| formula | case | method | remark | calculated mean energy of the second-lowest majority-spin in-gap impurity band relative to the VBM [eV] | calculated lower band edge of the next-to-lowest majority-spin impurity band in the gap, above EV [eV] | calculated E_top of the second-lowest majority-spin gap impurity band, referenced to EV [eV] | filled fraction of the second-lowest in-gap impurity band (majority spin) [%] | percentage of the second-lowest majority-spin gap impurity band residing on the Mo atom [%] | neighbor-atom character around Mo of the second-lowest in-gap impurity band in the majority-spin channel [%] |
|---|---|---|---|---|---|---|---|---|---|
| rutile GeO2:Mo (P42/mnm) with Mo_Ge on 6.25% of Ge sites, 2.2×10²¹ cm⁻³ | regularly spaced neutral dopants, constrained to the pristine r2SCAN cell, no SO coupling | HSE06 on r²SCAN geometries | not checked against measurements | 1.99 | 1.97 | 2.07 | 100 | 68 | 23 |